Calculated properties

Compound & Space group & Functional & Orientationally averaged effective hole mass (harmonic average) [m₀] \\
\hline
Li$_2$CdGeBr$_6$ & #146 & r2SCAN & 1.765 \\